Computed values

PBEsol gives Ni2Pt2Co3Mn [P-4m2] (under 4 GPa pressure) an average volume per atom of 11.8 Å3/atom.